First-principles data

Compound; Case; Method; Remark; Standard Gibbs energy difference (products − reactants) at 25 °C [kJ mol⁻¹]
aqueous conversion of [MoO2(C2O4)(H2O)2] (octahedral, singlet, ligand bound by 2 carboxyl O) to [MoO2(C2HO4)(OH)(H2O)] (octahedral, singlet, ligand bound by 2 carboxyl O, protonated at carboxyl O); "balanced by liquid water; ligand, in any protonation state: oxalate"; ωB97M-V/SMD//B3LYP-D4 with 12 explicit outer waters and a learned potential's vibrations; "not checked against measurements; unsure by about 10 kJ/mol"; 15.0